La₇YCo₃ (P3m1)
functional: DFT (r2SCAN)
resistivity–mean free path product along the worst axis: 34.6 ×10⁻¹⁶ Ω m²
transport spin polarization Pt: -15 %

Mg2FeCoGe2 (Ibam)
functional: DFT (r2SCAN)
resistivity–mean free path product along the worst axis: 56.6 ×10⁻¹⁶ Ω m²
transport spin polarization Pt: 50 %

Ba₂Pd₆GaBi (C2/m)
functional: DFT (r2SCAN)
resistivity–mean free path product along the worst axis: 48.5 ×10⁻¹⁶ Ω m²

Nb2Co3B2 (C2/m)
functional: DFT (r2SCAN)
resistivity–mean free path product along the worst axis: 20.3 ×10⁻¹⁶ Ω m²